* SrCaCu2 (P-6m2): r2SCAN meta-GGA ρ$_{ph}$(300 K) along the best-conducting direction (r2SCAN) 11.87 μΩ cm, ratio of the largest to the smallest principal resistivity calculated with r2SCAN 1.05, electrical resistivity due to phonon scattering at 77 K, calculated with Ziman's formula and the r2SCAN functional 2.31 μΩ cm, phonon-limited (1/ρ)(dρ/dT) at T = 300 K from r2SCAN 0.35 % per K, τ$_{Drude}$ (300 K, r2SCAN) 24.0 fs, plasma energy ħω_p (r2SCAN) 4.11 eV